First-principles data

HfCrRuAl in F-43m, spins up-up-down-down; DFT (LDA); maximum site-projected spin moment: 2.321 μ_B; total energy with respect to the solution started from parallel spins: 150.3 meV per Cr atom
CaAl2Sb2 in R-3m; PET-OMAD-S (machine-learned potential) (remark: without LO-TO splitting); highest optical phonon frequency at Γ: 394 cm-1
LaTaO4 in Cmc21, +3% uniaxial strain along [100]; r²SCAN+rVV10 (remark: doubtful); directional harmonic mean hole mass ⟨1/mh*⟩⁻¹: 2.559 m_e
monoclinic MgCd3ZnS3Se2 in Cm, no. 8, Cm site ordering, fraction of unlike pairs = 42%; hybrid DFT (HSE06); total energy minus that of the Cm configuration in which 37% of pairs are unlike: -10.92 meV/atom
monoclinic Li2Cu2CrTe4 in C2/m, no. 12; DFT (r2SCAN); average distance from the Li site to its 14 nearest neighbors: 3.330 angstrom
CrIBr2 in C2, spins alternating (001) planes; DFT (r2SCAN); maximum site-projected spin moment: 3.010 μ_B
cubic RhPt3 in Pm-3m, no. 221; LAK; volume per atom: 15.7 Å³ per atom
orthorhombic La2Ti2HfZrPt4 in C222, no. 21; DFT (r2SCAN); mass per unit volume: 10.71 g/cm^3; nearest-neighbor distance averaged over all atoms: 2.794 angstrom; a: 6.388 angstrom; unit-cell edge length b: 10.81 angstrom; cell length c: 6.396 angstrom; average distance from the Ti site to its 4 nearest neighbors: 2.633 angstrom
Rb2CuPo2 in Ibam, +0.5% biaxial strain in the (001) plane; DFT (r2SCAN); N(E) within ~0.2 eV of EF: 0.904 states/eV per atom; strain energy: 0.168 meV/atom; mean in-plane stress (negative in compression): 0.168 GPa
monoclinic AsFBr2 in Cm, no. 8; DD-RSH-CAM; calculated minimum direct band gap: 5.213 eV
Ba2CuP2 in Cmc21; DFT (PBEsol); N(E) within ~0.2 eV of EF: 0.615 states/eV per atom
hexagonal WGe2 in P6_222, no. 180; MS-PBEl; N(E) within ~0.2 eV of EF: 0.274 states/eV per atom